DFT results

## amorphous ternary oxide containing indium and gallium in a mole ratio of 1 to 2, Ga atom (bonded to 5 O; 2.36 Å from the defect) at an O vacancy holding two H (charge +2; as one H on metal and a hydroxyl; the missing O was bonded to 1 In and 2 Ga; nearest metals Ga at 1.9 Å, In at 2.2 Å, Ga at 2.5 Å, Ga at 2.8 Å and Ga at 3.6 Å)
HSE06 on r2SCAN geometries results
remark: such values missed their lab check; a learned potential made the glass
⁷¹Ga NMR quadrupolar coupling parameter C_Q: 11.8 MHz